Q: What does RPBE on r²SCAN+rVV10 geometries give for a shorted MIM capacitor with a wurtzite AlN(0001) dielectric and Mo(110) electrodes (8 cation planes thick, bcc Mo strained to fit the film, abrupt single-domain model) (remark: the same calculation in HSE06 missed its lab check)?
A: The electron barrier Φe at the interface with negative bound polarization charge is 1.93 eV, the n-type Schottky barrier with polarisation pointing towards the interface is 2.54 eV, the Φp (P pointing away from the interface) is 2.43 eV and the φBp at the interface where P points from the film into the electrode is 1.82 eV.

Task: estimate the RPBE on r²SCAN+rVV10 geometries result for a BaTiO3(001) thin-film capacitor (polar tetragonal P4mm phase) with Ir-terminated IrAl(001) electrodes at zero bias (short circuit) (17 cation planes thick, ending in TiO2, CsCl-type IrAl strained to fit the film, abrupt single-domain model) (remark: the same calculation in HSE06 missed its lab check; the electrode is strained by up to 6.2%; carriers spilled into the film in r2SCAN+rVV10, so barriers and fields reflect a pinned band edge, not the interface).
Answer: electron barrier Φe at the interface with negative bound polarization charge 0.20 eV, n-type Schottky barrier with polarisation pointing towards the interface -0.26 eV, Φp (P pointing away from the interface) 1.70 eV and φBp at the interface where P points from the film into the electrode 2.15 eV

Q: What does PBEsol on r²SCAN+rVV10 geometries give for a shorted capacitor of polar (Pca21) Hf0.5Zr0.5O2 (001) between Mo(110) electrodes (8 cation planes thick, ordered alloy, bcc Mo strained to fit the film, abrupt single-domain model, polarization counted from cubic fluorite, with 1/2 F added for each outermost cation at its top interface, polarized toward the top interface) (remark: the same calculation in HSE06 missed its lab check)?
A: The electron barrier Φe at the interface with negative bound polarization charge is 1.41 eV, the n-type Schottky barrier with polarisation pointing towards the interface is 1.50 eV, the Φp (P pointing away from the interface) is 2.62 eV and the φBp at the interface where P points from the film into the electrode is 2.53 eV.

Q: What does PBEsol with a finer k-mesh on r²SCAN+rVV10 geometries give for a shorted capacitor of polar (Pca21) Hf0.5Zr0.5O2 (001) between TaN(110) electrodes (8 cation planes thick, ordered alloy, rock-salt TaN strained to fit the film, abrupt single-domain model, polarization counted from cubic fluorite) (remark: the same calculation in HSE06 missed its lab check)?
A: The electron barrier Φe at the interface with negative bound polarization charge is 1.43 eV, the n-type Schottky barrier with polarisation pointing towards the interface is 0.83 eV, the Φp (P pointing away from the interface) is 2.59 eV and the φBp at the interface where P points from the film into the electrode is 3.20 eV.

Q: What does RPBE on r²SCAN+rVV10 geometries give for a ferroelectric o-phase (Pca21) Hf0.5Zr0.5O2 (001) layer between two grounded W (110) contacts (8 cation planes thick, ordered alloy, bcc W strained to fit the film, abrupt single-domain model, polarization counted from cubic fluorite, with Ta in place of all the outermost cations and 1/2 O added for each outermost cation at its top interface, polarized toward the top interface) (remark: the same calculation in HSE06 missed its lab check)?
A: The electron barrier Φe at the interface with negative bound polarization charge is 1.37 eV, the n-type Schottky barrier with polarisation pointing towards the interface is 1.03 eV, the Φp (P pointing away from the interface) is 2.79 eV and the φBp at the interface where P points from the film into the electrode is 3.12 eV.

Q: What does spin-polarized r²SCAN+rVV10 on geometries relaxed without spin give for a shorted capacitor of tetragonal (P4mm) PbTiO3 (001) between Al(001) electrodes (17 cation planes thick, ending in TiO2, fcc Al strained to fit the film, abrupt single-domain model) (remark: the same calculation in HSE06 missed its lab check; sensitive to the k-mesh; carriers spilled into the film in r2SCAN+rVV10, so barriers and fields reflect a pinned band edge, not the interface)?
A: The electron barrier Φe at the interface with negative bound polarization charge is -0.09 eV, the n-type Schottky barrier with polarisation pointing towards the interface is -0.20 eV, the Φp (P pointing away from the interface) is 2.07 eV and the φBp at the interface where P points from the film into the electrode is 2.18 eV.

Q: What does PBEsol with a finer k-mesh on r²SCAN+rVV10 geometries give for (001)-oriented polar orthorhombic Hf0.5Zr0.5O2 (space group Pca2_1) between short-circuited titanium-terminated TiN(111) electrodes (8 cation planes thick, ordered alloy, rock-salt TiN strained to fit the film, abrupt single-domain model, polarization counted from cubic fluorite, with 1 O removed for each outermost cation at its top interface, polarized toward the top interface) (remark: the same calculation in HSE06 missed its lab check; a band edge is near the Fermi level in r2SCAN+rVV10, so carriers may spill into the film)?
A: The electron barrier Φe at the interface with negative bound polarization charge is 0.68 eV, the n-type Schottky barrier with polarisation pointing towards the interface is 0.20 eV, the Φp (P pointing away from the interface) is 3.33 eV and the φBp at the interface where P points from the film into the electrode is 3.81 eV.

Task: estimate the LDA on r²SCAN+rVV10 geometries result for an MFM capacitor at 0 V (ferroelectric: tetragonal P4mm BaTiO3 (001), both electrodes: Pt (001)) (21 cation planes thick, ending in TiO2, fcc Pt strained to fit the film, abrupt single-domain model) (remark: the same calculation in HSE06 missed its lab check; carriers spilled into the film in r2SCAN+rVV10, so barriers and fields reflect a pinned band edge, not the interface).
Answer: electron barrier Φe at the interface with negative bound polarization charge 0.24 eV, n-type Schottky barrier with polarisation pointing towards the interface -0.26 eV, Φp (P pointing away from the interface) 1.53 eV and φBp at the interface where P points from the film into the electrode 2.03 eV

Task: estimate the PBEsol with a finer k-mesh on r²SCAN+rVV10 geometries result for a shorted MIM capacitor with a wurtzite Al0.67Sc0.33N(0001) dielectric and Pt(111) electrodes (8 cation planes thick, ordered alloy with zigzag chains of the rarer cation, fcc Pt strained to fit the film, abrupt single-domain model, with 1/3 N added for each outermost cation at its top interface, polarized away from the top interface) (remark: the same calculation in HSE06 missed its lab check).
Answer: electron barrier Φe at the interface with negative bound polarization charge 1.90 eV, n-type Schottky barrier with polarisation pointing towards the interface 1.79 eV, Φp (P pointing away from the interface) 0.90 eV and φBp at the interface where P points from the film into the electrode 1.01 eV

Task: estimate the r²SCAN+rVV10 result for a shorted capacitor of tetragonal (P4mm) PbTiO3 (001) between Pt(001) electrodes (17 cation planes thick, ending in TiO2, fcc Pt strained to fit the film, abrupt single-domain model, with Sn in place of all the outermost cations at its top interface, polarized away from the top interface) (remark: the same calculation in HSE06 missed its lab check).
Answer: electron barrier Φe at the interface with negative bound polarization charge 0.72 eV, n-type Schottky barrier with polarisation pointing towards the interface 0.54 eV, Φp (P pointing away from the interface) 1.33 eV and φBp at the interface where P points from the film into the electrode 1.50 eV

Q: What does r²SCAN+rVV10 give for (001)-oriented polar orthorhombic HfO2 (space group Pca2_1) between short-circuited nitrogen-terminated TaN(111) electrodes (8 cation planes thick, rock-salt TaN strained to fit the film, abrupt single-domain model, polarization counted from cubic fluorite) (remark: the same calculation in HSE06 missed its lab check; an electrode reconstructed)?
A: The electron barrier Φe at the interface with negative bound polarization charge is 1.71 eV, the n-type Schottky barrier with polarisation pointing towards the interface is 3.23 eV, the Φp (P pointing away from the interface) is 3.36 eV and the φBp at the interface where P points from the film into the electrode is 1.85 eV.

Task: estimate the r²SCAN+rVV10 result for a ferroelectric o-phase (Pca21) HfO2 (001) layer between two grounded Cu (111) contacts (8 cation planes thick, fcc Cu strained to fit the film, abrupt single-domain model, polarization counted from cubic fluorite) (remark: the same calculation in HSE06 missed its lab check; the electrode is strained by up to 5.3%).
Answer: electron barrier Φe at the interface with negative bound polarization charge 2.54 eV, n-type Schottky barrier with polarisation pointing towards the interface 2.79 eV, Φp (P pointing away from the interface) 2.46 eV and φBp at the interface where P points from the film into the electrode 2.21 eV

Task: estimate the PBEsol with a finer k-mesh on r²SCAN+rVV10 geometries result for a shorted capacitor of tetragonal (P4mm) BaTiO3 (001) between Rh-ended RhAl(001) electrodes (16 cation planes thick, ending in TiO2 below and BaO above, CsCl-type RhAl strained to fit the film, abrupt single-domain model, polarized toward the top interface, reached by spontaneous reversal from the opposite polarity) (remark: the same calculation in HSE06 missed its lab check; the electrode is strained by up to 5.7%; a band edge may be pinned at the Fermi level).
Answer: electron barrier Φe at the interface with negative bound polarization charge 0.26 eV, n-type Schottky barrier with polarisation pointing towards the interface 0.44 eV, Φp (P pointing away from the interface) 1.57 eV and φBp at the interface where P points from the film into the electrode 1.39 eV

Q: What does PBEsol on r²SCAN+rVV10 geometries give for (111)-oriented polar orthorhombic Hf0.5Zr0.5O2 (space group Pca2_1) between short-circuited nitrogen-terminated MoN(0001) electrodes (6 cation planes thick, ordered alloy, NiAs-type MoN strained to fit the film, abrupt single-domain model, polarization counted from cubic fluorite) (remark: the same calculation in HSE06 missed its lab check; the electrode is strained by up to 5.4%; an electrode reconstructed)?
A: The electron barrier Φe at the interface with negative bound polarization charge is 2.64 eV, the n-type Schottky barrier with polarisation pointing towards the interface is 2.42 eV, the Φp (P pointing away from the interface) is 1.36 eV and the φBp at the interface where P points from the film into the electrode is 1.59 eV.

Q: What does PBEsol on r²SCAN+rVV10 geometries give for a short-circuited TiB2(0001)/Al0.67Sc0.33N(0001)/TiB2(0001) capacitor with a wurtzite film and Ti-terminated electrodes (8 cation planes thick, ordered alloy with zigzag chains of the rarer cation, AlB2-type TiB2 strained to fit the film, abrupt single-domain model) (remark: the same calculation in HSE06 missed its lab check; the electrode is strained by up to 6.8%; sensitive to spin)?
A: The electron barrier Φe at the interface with negative bound polarization charge is 0.42 eV, the n-type Schottky barrier with polarisation pointing towards the interface is 1.44 eV, the Φp (P pointing away from the interface) is 2.52 eV and the φBp at the interface where P points from the film into the electrode is 1.50 eV.

Task: estimate the RPBE on r²SCAN+rVV10 geometries result for a shorted capacitor of polar (Pca21) ZrO2 (001) between C-ended TaC(111) electrodes (8 cation planes thick, rock-salt TaC strained to fit the film, abrupt single-domain model, polarization counted from cubic fluorite) (remark: the same calculation in HSE06 missed its lab check; an electrode reconstructed).
Answer: electron barrier Φe at the interface with negative bound polarization charge 1.78 eV, n-type Schottky barrier with polarisation pointing towards the interface 1.82 eV, Φp (P pointing away from the interface) 2.22 eV and φBp at the interface where P points from the film into the electrode 2.18 eV

Task: estimate the LDA on r²SCAN+rVV10 geometries result for (0001)-oriented wurtzite Ga0.67Sc0.33N between short-circuited titanium-terminated TiN(111) electrodes (8 cation planes thick, ordered alloy with zigzag chains of the rarer cation, rock-salt TiN strained to fit the film, single domain) (remark: the same calculation in HSE06 missed its lab check; an interface reacted).
Answer: electron barrier Φe at the interface with negative bound polarization charge 1.18 eV, n-type Schottky barrier with polarisation pointing towards the interface 0.51 eV, Φp (P pointing away from the interface) 1.87 eV and φBp at the interface where P points from the film into the electrode 2.54 eV

Q: What does HSE06 band edges on the r²SCAN+rVV10 line-up give for a shorted MIM capacitor with a wurtzite AlN(0001) dielectric and Ir(110) electrodes (8 cation planes thick, fcc Ir strained to fit the film, abrupt single-domain model) (remark: this method missed its lab check)?
A: The electron barrier Φe at the interface with negative bound polarization charge is 3.43 eV, the n-type Schottky barrier with polarisation pointing towards the interface is 2.89 eV, the Φp (P pointing away from the interface) is 2.22 eV and the φBp at the interface where P points from the film into the electrode is 2.76 eV.

Q: What does TASK on r²SCAN+rVV10 geometries give for a shorted capacitor of wurtzite Al0.67Sc0.33N (0001) between Rh-ended RhAl(001) electrodes (8 cation planes thick, ordered alloy with zigzag chains of the rarer cation, CsCl-type RhAl strained to fit the film, abrupt single-domain model) (remark: the same calculation in HSE06 missed its lab check; the electrode is strained by up to 5.3%)?
A: The electron barrier Φe at the interface with negative bound polarization charge is 2.31 eV, the n-type Schottky barrier with polarisation pointing towards the interface is 1.29 eV, the Φp (P pointing away from the interface) is 1.39 eV and the φBp at the interface where P points from the film into the electrode is 2.41 eV.

Q: What does HSE06 band edges on the r²SCAN+rVV10 line-up give for a P4mm BaTiO3(001) slab between two RuO2-terminated SrRuO3(001) electrodes held at the same potential (25 cation planes thick, ending in BaO, cubic perovskite SrRuO3 strained to fit the film, abrupt single-domain model) (remark: this method missed its lab check; sensitive to spin; a band edge is near the Fermi level in r2SCAN+rVV10, so carriers may spill into the film)?
A: The electron barrier Φe at the interface with negative bound polarization charge is 1.53 eV, the n-type Schottky barrier with polarisation pointing towards the interface is 0.62 eV, the Φp (P pointing away from the interface) is 1.79 eV and the φBp at the interface where P points from the film into the electrode is 2.70 eV.

Q: What does LDA on r²SCAN+rVV10 geometries give for a shorted capacitor of tetragonal (P4mm) BaTiO3 (001) between V(001) electrodes (16 cation planes thick, ending in TiO2 below and BaO above, bcc V strained to fit the film, abrupt single-domain model, polarized away from the top interface) (remark: the same calculation in HSE06 missed its lab check; the electrode is strained by up to 5.9%; carriers spilled into the film in r2SCAN+rVV10, so barriers and fields reflect a pinned band edge, not the interface)?
A: The electron barrier Φe at the interface with negative bound polarization charge is -0.42 eV, the n-type Schottky barrier with polarisation pointing towards the interface is -0.06 eV, the Φp (P pointing away from the interface) is 2.20 eV and the φBp at the interface where P points from the film into the electrode is 1.84 eV.

Q: What does spin-polarized r²SCAN+rVV10 on geometries relaxed without spin give for a P4mm KNbO3(001) slab between two NiO2-terminated LaNiO3(001) electrodes held at the same potential (17 cation planes thick, ending in KO, cubic perovskite LaNiO3 strained to fit the film, abrupt single-domain model) (remark: the same calculation in HSE06 missed its lab check; sensitive to spin; carriers spilled into the film in r2SCAN+rVV10, so barriers and fields reflect a pinned band edge, not the interface)?
A: The electron barrier Φe at the interface with negative bound polarization charge is 2.08 eV, the n-type Schottky barrier with polarisation pointing towards the interface is 1.68 eV, the Φp (P pointing away from the interface) is -0.11 eV and the φBp at the interface where P points from the film into the electrode is 0.30 eV.

Task: estimate the PBEsol in Quantum ESPRESSO on r²SCAN+rVV10 geometries result for a shorted capacitor of wurtzite Al0.67Sc0.33N (0001) between C-ended TiC(111) electrodes (8 cation planes thick, ordered alloy with zigzag chains of the rarer cation, rock-salt TiC strained to fit the film, single domain) (remark: the same calculation in HSE06 missed its lab check; the electrode is strained by up to 7.1%; an electrode reconstructed; an interface reacted; a band edge is near the Fermi level in r2SCAN+rVV10, so carriers may spill into the film).
Answer: electron barrier Φe at the interface with negative bound polarization charge 2.49 eV, n-type Schottky barrier with polarisation pointing towards the interface 1.13 eV, Φp (P pointing away from the interface) -0.07 eV and φBp at the interface where P points from the film into the electrode 1.30 eV

Task: estimate the LDA on r²SCAN+rVV10 geometries result for (0001)-oriented wurtzite Ga0.67Sc0.33N between short-circuited nitrogen-terminated NbN(111) electrodes (8 cation planes thick, ordered alloy with zigzag chains of the rarer cation, rock-salt NbN strained to fit the film, abrupt single-domain model) (remark: the same calculation in HSE06 missed its lab check; the electrode is strained by up to 6.2%; an electrode reconstructed).
Answer: electron barrier Φe at the interface with negative bound polarization charge 1.79 eV, n-type Schottky barrier with polarisation pointing towards the interface 1.28 eV, Φp (P pointing away from the interface) 1.28 eV and φBp at the interface where P points from the film into the electrode 1.79 eV

Q: What does r²SCAN+rVV10 give for a RuAl/HfO2/RuAl capacitor (polar Pca2_1 (001) film, (110) electrodes, short-circuited) (8 cation planes thick, CsCl-type RuAl strained to fit the film, abrupt single-domain model, polarization counted from cubic fluorite) (remark: the same calculation in HSE06 missed its lab check)?
A: The electron barrier Φe at the interface with negative bound polarization charge is 1.87 eV, the n-type Schottky barrier with polarisation pointing towards the interface is 2.32 eV, the Φp (P pointing away from the interface) is 3.13 eV and the φBp at the interface where P points from the film into the electrode is 2.68 eV.

Task: estimate the PBEsol on r²SCAN+rVV10 geometries result for a shorted capacitor of wurtzite AlN (0001) between N-ended TiN(111) electrodes (8 cation planes thick, rock-salt TiN strained to fit the film, abrupt single-domain model) (remark: the same calculation in HSE06 missed its lab check; an electrode reconstructed; sensitive to the k-mesh).
Answer: electron barrier Φe at the interface with negative bound polarization charge 2.38 eV, n-type Schottky barrier with polarisation pointing towards the interface 2.74 eV, Φp (P pointing away from the interface) 1.85 eV and φBp at the interface where P points from the film into the electrode 1.49 eV

Task: estimate the TASK on r²SCAN+rVV10 geometries result for a shorted capacitor of polar (Pca21) Hf0.5Zr0.5O2 (111) between Ru(0001) electrodes (6 cation planes thick, ordered alloy, hcp Ru strained to fit the film, abrupt single-domain model, polarization counted from cubic fluorite, with 1/2 H added for each outermost cation at its top interface, polarized away from the top interface) (remark: the same calculation in HSE06 missed its lab check).
Answer: electron barrier Φe at the interface with negative bound polarization charge 2.30 eV, n-type Schottky barrier with polarisation pointing towards the interface 2.41 eV, Φp (P pointing away from the interface) 3.00 eV and φBp at the interface where P points from the film into the electrode 2.90 eV

Q: What does PBEsol with a finer k-mesh on r²SCAN+rVV10 geometries give for a shorted MIM capacitor with a wurtzite Al0.67Sc0.33N(0001) dielectric and Mo(110) electrodes (8 cation planes thick, ordered alloy with zigzag chains of the rarer cation, bcc Mo strained to fit the film, abrupt single-domain model, with 1 N added for each outermost cation at its top interface, polarized away from the top interface) (remark: the same calculation in HSE06 missed its lab check; an electrode reconstructed)?
A: The electron barrier Φe at the interface with negative bound polarization charge is 1.79 eV, the n-type Schottky barrier with polarisation pointing towards the interface is 1.05 eV, the Φp (P pointing away from the interface) is 0.87 eV and the φBp at the interface where P points from the film into the electrode is 1.61 eV.

Q: What does RPBE on r²SCAN+rVV10 geometries give for FE Hf0.5Zr0.5O2(111) (Pca2_1) between (111)-oriented platinum plates with no voltage across them (6 cation planes thick, ordered alloy, fcc Pt strained to fit the film, abrupt single-domain model, polarization counted from cubic fluorite) (remark: the same calculation in HSE06 missed its lab check; an electrode reconstructed)?
A: The electron barrier Φe at the interface with negative bound polarization charge is 2.15 eV, the n-type Schottky barrier with polarisation pointing towards the interface is 2.17 eV, the Φp (P pointing away from the interface) is 1.98 eV and the φBp at the interface where P points from the film into the electrode is 1.96 eV.

Task: estimate the HSE06 band edges on the r²SCAN+rVV10 line-up result for a wurtzite Al0.75Sc0.25N(0001) capacitor with Hf(0001) electrodes under short-circuit boundary conditions (8 cation planes thick, ordered alloy with zigzag chains of the rarer cation, hcp Hf strained to fit the film, single domain) (remark: this method missed its lab check; an interface reacted).
Answer: electron barrier Φe at the interface with negative bound polarization charge 1.37 eV, n-type Schottky barrier with polarisation pointing towards the interface 2.17 eV, Φp (P pointing away from the interface) 3.73 eV and φBp at the interface where P points from the film into the electrode 2.92 eV

Q: What does LDA on r²SCAN+rVV10 geometries give for a P4mm PbTiO3(001) slab between two RuO2-terminated SrRuO3(001) electrodes held at the same potential (17 cation planes thick, ending in PbO, at -1% biaxial strain, cubic perovskite SrRuO3 strained to fit the film, abrupt single-domain model) (remark: the same calculation in HSE06 missed its lab check; sensitive to spin; carriers spilled into the film in r2SCAN+rVV10, so barriers and fields reflect a pinned band edge, not the interface)?
A: The electron barrier Φe at the interface with negative bound polarization charge is 1.05 eV, the n-type Schottky barrier with polarisation pointing towards the interface is -0.24 eV, the Φp (P pointing away from the interface) is 0.55 eV and the φBp at the interface where P points from the film into the electrode is 1.83 eV.

Q: What does PBEsol with a finer k-mesh on r²SCAN+rVV10 geometries give for a tetragonal P4mm KNbO3(001) slab between two TiC(001) contacts held at the same potential (17 cation planes thick, ending in NbO2, rock-salt TiC strained to fit the film, abrupt single-domain model) (remark: the same calculation in HSE06 missed its lab check; the electrode is strained by up to 8.1%; sensitive to the k-mesh; carriers spilled into the film in r2SCAN+rVV10, so barriers and fields reflect a pinned band edge, not the interface)?
A: The electron barrier Φe at the interface with negative bound polarization charge is -0.03 eV, the n-type Schottky barrier with polarisation pointing towards the interface is -0.37 eV, the Φp (P pointing away from the interface) is 1.57 eV and the φBp at the interface where P points from the film into the electrode is 1.92 eV.